{"compound": "fluorite cadmium(II) fluoride", "method": "the relaxation of a second structure type (r2SCAN)", "DFT bandgap difference (rutile-type minus original structure) [eV]": -0.22, "relative change in volume on going to the rutile phase [%]": 17.0}